At the DFT (r2SCAN) level, monoclinic ordered GeSe0.5Te0.5 (Cm, #8) (-1% biaxial strain in the (010) plane) shows a calculated smallest direct gap of 0.782 eV.

According to hybrid DFT (HSE06), tetragonal LiAgO (I4/mmm, #139) has a calculated smallest direct gap of 2.944 eV.